DFT results

formula	system	theory	remark	smallest bond length d(Si–N) [Å]	maximum Si–N bond length [Å]	Si–C bond length to the adsorbate [Å]
pristine β-Si3N4(0001)	surface Si atom (bonded to 3 N, and to C of the adsorbate; 0.3 Å below the adsorbate-free surface's top heavy atom) beside intact adsorbed CO, at a coverage of 0.67/nm²	r2SCAN+rVV10	the surface is metastable, as it has a lower form	1.62	1.87	2.17